{"compound": "AlSe", "space_group": "P-6m2, no. 187", "method": "r²SCAN+rVV10 and r²SCAN", "longitudinal piezoelectric e constant maximised over direction [C/m²]": 0.10, "maximum d_33 over all directions [pC/N]": 1.3, "maximum shear piezoelectric response d_shear [pC/N]": 2.7, "absolute value of the hydrostatic piezoelectric modulus d_h [pC/N]": 0.0, "maximum longitudinal piezoelectric voltage coefficient g_33* [mV m/N]": 17.0, "largest electromechanical coupling k_t² [%]": 0.1}
{"compound": "Sr3Co2O5Cl2", "space_group": "Imm2, no. 44", "method": "r²SCAN+U and HSE06", "longitudinal piezoelectric e constant maximised over direction [C/m²]": 1.06, "maximum d_33 over all directions [pC/N]": 8.5, "maximum shear piezoelectric response d_shear [pC/N]": 14.1, "absolute value of the hydrostatic piezoelectric modulus d_h [pC/N]": 2.4, "maximum longitudinal piezoelectric voltage coefficient g_33* [mV m/N]": 41.1, "largest electromechanical coupling k_t² [%]": 3.7}
{"compound": "NaLi3(NH2)4", "space_group": "I-4, no. 82", "method": "DFT-r2SCAN", "longitudinal piezoelectric e constant maximised over direction [C/m²]": 0.17, "absolute value of the hydrostatic piezoelectric modulus d_h [pC/N]": 0.0, "maximum e_31,f [C/m²]": 0.35}
{"compound": "Sr7CaPd2O12", "space_group": "R32", "method": "DFT-r2SCAN", "longitudinal piezoelectric e constant maximised over direction [C/m²]": 0.02, "maximum d_33 over all directions [pC/N]": 0.2, "maximum shear piezoelectric response d_shear [pC/N]": 0.3, "absolute value of the hydrostatic piezoelectric modulus d_h [pC/N]": 0.0, "maximum longitudinal piezoelectric voltage coefficient g_33* [mV m/N]": 1.2, "largest electromechanical coupling k_t² [%]": 0.0}